Simulation summary

MnNiO6Sb2 in C2/c by r2SCAN+U → density 6.34 g/cm³, energy above competing phases 198 meV/atom
copper iron niobium oxide (CuFe2Nb3O12) in P-1 by r2SCAN+U → density 4.47 g/cm³, energy above competing phases 89 meV/atom
strontium platinum nitride (Sr2PtN2) in I4/mmm by DFT-r2SCAN → density 6.93 g/cm³
DyZr2 in Cmcm by DFT-r2SCAN → density 7.40 g/cm³, energy above competing phases 54 meV/atom, states at Fermi level 0.87 per eV per atom
Li4MgAu in P6/mmm by DFT-r2SCAN → density 4.10 g/cm³, energy above competing phases 20 meV/atom, cohesive energy 2.18 eV/atom, states at Fermi level 0.39 per eV per atom
α-LiAlO2 in R-3m by DFT-r2SCAN → density 3.41 g/cm³, energy above competing phases -80 meV/atom; vs measured: density 3.41 g/cm³ (α)
cerium thorium silicide (CeThSi4) in I-4m2 by DFT-r2SCAN → density 6.56 g/cm³, energy above competing phases 11 meV/atom, cohesive energy 5.40 eV/atom, states at Fermi level 0.84 per eV per atom
C2InNaO6 in R-3 by DFT-r2SCAN → density 3.83 g/cm³, energy above competing phases -93 meV/atom, cohesive energy 5.31 eV/atom
Ag2HgS2Se2Si in P1 by r2SCAN+rVV10 → density 5.95 g/cm³, energy above competing phases 36 meV/atom, cohesive energy 3.29 eV/atom
Li4TaO5 in C2/m by r2SCAN+rVV10 → density 5.28 g/cm³, energy above competing phases 91 meV/atom, cohesive energy 5.33 eV/atom
CaGaGeH in P3m1 by r2SCAN+rVV10 → density 4.42 g/cm³, energy above competing phases -23 meV/atom, cohesive energy 3.46 eV/atom
DyAlCO in P63mc by DFT-r2SCAN → density 6.76 g/cm³, energy above competing phases 27 meV/atom
molybdenum chloride (MoCl3) in P63/mcm by r2SCAN+U+rVV10 → density 3.29 g/cm³, energy above competing phases 45 meV/atom; vs measured: MoCl3 (monoclinic): density 3.74 g/cm³ (298 K)
GeO3Sr in P-1 by DFT-r2SCAN → density 4.57 g/cm³, energy above competing phases -36 meV/atom, cohesive energy 5.36 eV/atom; vs measured: GeO3Sr (triclinic, P-1): density 4.47 g/cm³ (direct density measurement)
SrZn3O4 in Cm by DFT-r2SCAN → density 5.32 g/cm³, energy above competing phases 113 meV/atom, cohesive energy 4.06 eV/atom
iridium platinum boride (IrPtB) in Fdd2 by DFT-r2SCAN → density 17.62 g/cm³, energy above competing phases 40 meV/atom, cohesive energy 6.58 eV/atom, states at Fermi level 0.414 per eV per atom
AsPPt in P213 by r2SCAN+rVV10 → density 9.99 g/cm³, energy above competing phases 17 meV/atom, cohesive energy 4.92 eV/atom
γ-In2Se3 by r2SCAN+rVV10 → density 5.35 g/cm³, energy above competing phases -21 meV/atom, cohesive energy 3.34 eV/atom; vs measured: In2Se3 (orthorhombic): density 5.67 g/cm³; In2Se3 (phase not stated): cohesive energy 3.05 eV per atom (heats of formation)
calcium cobalt silicide (CaCo2Si2) in I4/mmm by DFT-r2SCAN → density 4.81 g/cm³, energy above competing phases -49 meV/atom, states at Fermi level 0.33 per eV per atom
V-Mo compound VMo3 in Fm-3m by DFT-r2SCAN → density 9.38 g/cm³, energy above competing phases 3 meV/atom, cohesive energy 5.48 eV/atom, states at Fermi level 0.50 per eV per atom
AsBr2Rb5S4 in Amm2 by r2SCAN+rVV10 → density 3.04 g/cm³, energy above competing phases 69 meV/atom, cohesive energy 3.16 eV/atom
Tm3GeC in Cmcm by DFT-r2SCAN → density 9.47 g/cm³, states at Fermi level 0.41 per eV per atom
Hf-Ti-Bi compound HfTi4Bi4 in I4/m, without spin polarization by DFT-r2SCAN → density 9.32 g/cm³, cohesive energy 4.02 eV/atom, states at Fermi level 1.138 per eV per atom
SrMgBi2 in I4/mmm by DFT-r2SCAN → density 6.84 g/cm³, energy above competing phases 18 meV/atom, cohesive energy 2.74 eV/atom, states at Fermi level 0.21 per eV per atom
SbSc6Se4 in Cmcm by DFT-PBEsol → density 5.18 g/cm³, energy above competing phases 40 meV/atom, states at Fermi level 0.70 per eV per atom
Zr-Nb-Al compound ZrNbAl6 in P4/mmm by DFT-r2SCAN → density 4.33 g/cm³, energy above competing phases 22 meV/atom, cohesive energy 4.69 eV/atom, states at Fermi level 0.22 per eV per atom
yttrium aluminum nitride (Y3AlN) in Pm-3m by DFT-r2SCAN → density 4.71 g/cm³, cohesive energy 5.21 eV/atom, states at Fermi level 0.40 per eV per atom
AsGa3Se2Te in Cm by rev-vdW-DF2 → density 5.18 g/cm³, energy above competing phases 17 meV/atom
thulium iridium germanide (Tm4Ir7Ge6) in Im-3m by DFT-r2SCAN → density 14.34 g/cm³, energy above competing phases -126 meV/atom, states at Fermi level 0.29 per eV per atom
chalcopyrite GeSb2Zn by DFT-PBEsol → density 5.64 g/cm³, energy above competing phases 24 meV/atom, states at Fermi level 0.01 per eV per atom
scandium nickel germanide (Sc3Ni4Ge4) in Immm by r2SCAN+rVV10 → density 6.74 g/cm³, energy above competing phases -23 meV/atom, cohesive energy 5.19 eV/atom, states at Fermi level 0.45 per eV per atom
Mg2Cd3TeS4 in I-4m2 by DFT-r2SCAN → density 4.10 g/cm³, energy above competing phases 42 meV/atom, cohesive energy 3.14 eV/atom